PBEsol ΔSCF on r2SCAN geometries run on β-Ga2O3 [C2/m, #12], Ga-S pair (Ga_{i}–S_{O}), charge +1, on the Ga site with 6 O at 1.94 to 2.08 Å and the O site with 3 Ga at 1.84 to 1.94 Å, atom: O with 4 Ga at 1.90 to 2.13 Å, 2.1 Å from the defect (remark: such values missed their lab check) finished: O 1s BE shift referenced to the same crystallographic site in the pristine host = 0.89 eV, O 1s core-level shift with respect to the site-averaged pristine bulk value = 1.00 eV
r2SCAN meta-GGA run on amorphous InGaZnO_x (In/Ga/Zn molar ratio 2/1/1), In atom (bonded to 5 O; to 6 O without the defect; 2.20 Å from the defect) at an O vacancy (charge 0; the missing O was bonded to 2 In and 2 Zn; nearest metals Zn at 1.6 Å, In at 1.9 Å, In at 2.2 Å, Zn at 2.4 Å and In at 3.5 Å) (remark: not checked against measurements; a learned potential made the glass; with the core hole its sign may differ) finished: In 1s binding energy shift in the initial-state approximation, relative to the In mean in the pristine film = 0.66 eV, change in the atom's initial-state In 1s binding energy on introducing the defect = 0.59 eV
r2SCAN + defect scattering theory run on AlRu [Pm-3m, #221], Mg replacing Ru (remark: not checked against measurements) finished: dilute-limit defect resistivity per at.% = 6.83 μΩ cm per at.%
ωB97X-D3(BJ) run on gaseous TiOCl2, name: dichlorooxotitanium finished: q_Hirshfeld(Ti) = 0.73 e, q_Hirshfeld(O) = -0.34 e, Hirshfeld charge on each Cl atom = -0.19 e
CCSD(T)//PBE0-D3(BJ) run on gas-phase reaction Ni(PMe3)2 → Ni(PMe3) + PMe3 (remark: a ground state's spin is unsure; a large T1 diagnostic) finished: BDE_298 = 225.3 kJ/mol
rev-vdW-DF2 run on H-transfer step from adsorbed CH2CH to the Ir(111) surface, CH2CH* → C2H2* + H* (remark: this method missed its lab check) finished: forward activation barrier from the adsorbed reactant = 0.32 eV
DFT (PBEsol) run on V_O in TiN(001)/a-SiO2/TiN(001) with 1.7×10¹⁴ cm⁻² extra O, site coordinated to 1 Si and 1 Ti, 1.9 Å from the electrode's surface plane at interface 2, 8.6×10¹³ cm⁻² (remark: one site in one model; only its sign was checked against measurements) finished: electron injection barrier shift (positive = EWF increase) = 0.22 eV
LC-ωPBE-D3(BJ)/SMD//B3LYP-D4 with no outer waters run on reaction [Cu(H2O)4]⁺ + NO2⁻ ⇌ [Cu(NO2)(H2O)3] + H2O in water, ligand, in any protonation state: nitrite (remark: the same calculation in ωB97M-V/SMD missed its lab check; the method's mean absolute error on like measurements is 8.8 log units) finished: lg K for complex formation at 25 °C = 5.1
r2SCAN+rVV10 run on hydroxylated ZrO2(-111) in the monoclinic phase, with 4.5 bridging OH/nm², inhibitor layer of trimethoxy(propyl)silane (bound by Si(nPr)(OMe)3 + H* → SiC5H13O2* + CH4O), A = 1.33 nm², θ = 0.8 molecules nm⁻² (remark: sensitive to the site) finished: mean Si-O bond length to the surface = 1.75 Å, mean O-Zr bond length to the surface = 2.26 Å, average total Bader charge of the largest chemisorbed fragment of a molecule = 0.90 e, shift in the slab cell's dipole moment on inhibitor coverage, relative to the uninhibited surface (positive end towards vacuum counted as positive) = 0.11 e Å
r2SCAN+rVV10 run on bare TiN(100), reaction MoCl5 → MoCl5* (between the inhibitors) at a full inhibitor layer of aniline (bound by aniline → C6H6N* + ½ H2; 4.5 per nm²), 1.78 nm² cell (remark: not checked against measurements; the top may be a constrained point on the way into the layer) finished: apparent activation energy relative to the separated reactants = -0.02 eV
optB88-vdW//rev-vdW-DF2 run on CH2CCH2 adsorbed on the Mo(321) surface (remark: the same calculation in rev-vdW-DF2 missed its lab check) finished: energy of adsorption (negative = exothermic) = -2.80 eV, ΔE_form (ref. CH4(g) and H2(g)) = 1.84 eV
RPBE on r2SCAN geometries run on CoSi2 [Fm-3m], Li migration by the vacancy mechanism, on Si's site, paired with a vacancy of Si (remark: the same calculation in r2SCAN missed its lab check; an upper bound; a lower path may be missing) finished: Q at fixed vacancy concentration = 1.34 eV
harmonic transition-state theory on optB88-vdW//rev-vdW-DF2 run on reaction cyclo[CH(Si)CHCHCHCH]* → (Cp)* + Si* on Si-terminated NbSi2(10-12) (remark: the same calculation in rev-vdW-DF2 missed its lab check on barriers; the barrier may be too low, as DFT didn't follow the whole path) finished: log10(kf/s⁻¹) at 200 °C = 3.4, log10(kf/s⁻¹) at 300 °C = 5.3, log10(kf/s⁻¹) at 400 °C = 6.6, log10 of the reverse rate constant in s⁻¹ at 300 °C, per site at unit coverages = 5.6
PBE0-D3(BJ)//ωB97X-D3(BJ) run on the gas-phase dissociative ionization e⁻ + TeHF → TeH + F⁺ + 2 e⁻ (remark: not checked against measurements) finished: thermochemical threshold at 0 K = 20.71 eV
PBE0-D3(BJ) run on gas-phase reaction Ge(OMe)4 + H2S → Ge(OMe)3(SH) + MeOH (remark: not checked against measurements) finished: ΔH_298K for the reaction = -14.7 kJ/mol, reaction entropy ΔSr (298 K, 1 bar) = 24 J/(mol K)
r2SCAN meta-GGA run on monoclinic HfO2 [P21/c], Ca on Hf's site next to N on O's site, charge +2, at a 3-fold site of O, C1 symmetry, local vibrational mode: the 2nd highest of 2, an asymmetric O-N-O stretch (remark: its lab check passed, but had no case like this) finished: harmonic frequency = 889 cm-1, harmonic wavenumber after ¹⁴N → ¹⁵N isotopic substitution at the defect N atom = 874 cm-1, ¹⁸O-labelled mode wavenumber in the harmonic approximation (label replacing one ¹⁶O at 1.38 Å from the N of the defect) = 876 cm-1
r2SCAN + T-matrix and Boltzmann transport run on 3C-SiC [F-43m, #216], Fe replacing Si, 1 × 10²⁰ cm⁻³ defects in the +1 charge state, 1 unpaired electron each, excluding scattering by free carriers (remark: this method missed its lab check on dopants that give free carriers; the defect's scattering is probably a little low; leaves out scattering by the defect's spin or reorientation; may not be converged in the phonon mesh) finished: 300 K lattice thermal conductivity with phonon MFPs boundary-limited to 20 nm = 29.9 W/(m·K), 300 K lattice thermal conductivity with phonon MFPs boundary-limited to 100 nm = 66.3 W/(m·K), 300 K lattice thermal conductivity with phonon MFPs boundary-limited to 1000 nm = 124 W/(m·K)
RPBE on rescaled r2SCAN geometries run on Os [P63/mmc, #194], freestanding 0.41-nm-thick (11-20)-oriented thin film, thickness 3 ML, temperature 300 K, current direction [1-100] (remark: not checked against measurements; functionals differ widely on its moments) finished: ballistic conductance per width G/W at -0.2 eV relative to the Fermi level = 3.88 G₀/nm, ballistic conductance per width G/W at -0.1 eV relative to the Fermi level = 4.52 G₀/nm, ballistic conductance per width G/W at +0.1 eV relative to the Fermi level = 5.81 G₀/nm, ballistic conductance per width G/W at +0.2 eV relative to the Fermi level = 5.58 G₀/nm
HSE06-D3(BJ)//r2SCAN+rVV10 run on OH-terminated amorphous SiO2 (4.1 OH nm⁻²), reaction O-[C6H15Si]* + MoCl5 → O-MoCl4* + [C6H15Si]Cl at a full inhibitor layer of butyl(dimethylamino)dimethylsilane (bound by SiMe2(nBu)(NMe2) + H* → SiC6H15* + C2H7N; 2.1 per nm²), A = 1.45 nm² per cell (remark: not checked against measurements; an unconfirmed saddle; one patch of a glass that a learned potential made; the slab has a lower form) finished: apparent activation energy relative to the separated reactants = 1.69 eV, activation barrier from the adsorbed state = 2.52 eV
ωB97M-V/SMD//B3LYP-D4 run on Si–Ge bond cleavage in Si(OH)3-GeH3 (a cluster model of SiGe) by HF in aqueous solution, explicit solvation by 3 further H2O, 1 mol dm⁻³ etchant, by an associative mechanism (remark: this method missed its lab check) finished: Eel(product complex) − Eel(separated reactants) = -151.1 kJ/mol
r2SCAN+rVV10 run on wurtzite AlN co-doped with 25% Mg and 25% Zr on the cation sublattice, with the dopants forming complete columns along the c axis, σ = 0, Al24Mg12Zr12N48 supercell, monodomain (remark: this method missed its lab check) finished: piezoelectric coefficient d33 = 22.9 pm/V, piezoelectric coefficient d31 = -8.2 pm/V, piezoelectric coefficient d15 = -2.3 pm/V, effective piezoelectric coefficient d33,f of a clamped film along c = 13.60 pm/V
r2SCAN+rVV10 run on clean Ru(0001), trichloro(cyclopentadienyl)hafnium adsorbed, A = 1.01 nm² per cell (remark: the adsorbed molecule has a nearly broken bond) finished: minimum interatomic distance between Hf of the adsorbed molecule and Ru of the substrate surface = 2.50 Å, minimum interatomic distance between C of the adsorbed molecule and Ru of the substrate surface = 2.16 Å, minimum interatomic distance between Cl of the adsorbed molecule and Ru of the substrate surface = 2.50 Å, largest relative Hf–C bond length change (elongation) in the adsorbed molecule = 104 %, Bader charge of the adsorbate = -0.42 e
r2SCAN meta-GGA run on Cu [Fm-3m], Zr on Cu's site at the intrinsic stacking fault on (111) (remark: not checked against measurements) finished: ΔE_seg (site adjacent to the fault plane, nearest position, negative = segregation favored) = -0.034 eV
PBEsol on HSE06 geometries run on Si0.75Ge0.25(001)/SiO2 heterostructure with the Si0.75Ge0.25 epitaxially strained to Si, Si vacancy (charge 0; 4.8 Å into the Si0.75Ge0.25 from the interface; nearest its centre are Si at 2.0 Å, Si at 2.0 Å and Ge at 2.0 Å) in a stack (remark: atoms' shifts narrowly missed their lab check; one small model of the interface; the alloy is an ordered stand-in) finished: initial-state Si 2p BE shift due to the defect for the atom with the higher of 2 distinct values 3.9 Å from its center = -0.08 eV, initial-state Si 2p XPS shift produced by the defect at a single atomic site 4.1 Å from its center = -0.04 eV